Simulation summary

| Crystal | System | Method | Remark | Separation between the In under attack and the departing O [Å] | In–O distance (attacked atom to the molecule's O) [Å] | Distance of the transferred hydrogen atom from the molecule's oxygen atom [Å] | r(leaving O···transferred H) [Å] |
|---|---|---|---|---|---|---|---|
| amorphous phase of In2O3 | reaction In-O + H2O → In-OH + H-O of one molecule with one In-O bond, transition state at one 2.02 Å bond chosen for its low TS energy, attacked In coordinated by 6 O, leaving O by 3 In at 98° and 138° to that bond | r2SCAN+rVV10 | a learned potential made the glass; other bonds change too; the attacked bond doesn't fully break | 2.13 | 2.37 | 1.47 | 1.03 |
| amorphous phase of InGaZnO4 | reaction In-O + H2O → In-OH + H-O of one molecule with one In-O bond, at one 2.12 Å bond picked for a low transition state, with the attacked In bonded to 6 O, and the leaving O to 1 Zn and 2 In at angles of 116° and 138° to the bond, in the product | r2SCAN+rVV10 | a learned potential made the glass; other bonds change too; the attacked bond doesn't fully break | 2.61 | 2.26 | 1.71 | 0.99 |